DFT results

Q: What does r2SCAN meta-GGA give for Ti4CuAg5 (Amm2)?
A: The mean distance from Ag to its 14 nearest neighbours is 2.980 Å.

Q: What does r2SCAN meta-GGA give for AgCu₅Ti₄ (Cmmm)?
A: The mean distance from Ag to its 14 nearest neighbours is 2.892 Å.

Task: estimate the r2SCAN meta-GGA result for AlAg₂Cu₂Ti (Amm2).
Answer: mean distance from Ag to its 14 nearest neighbours 2.861 Å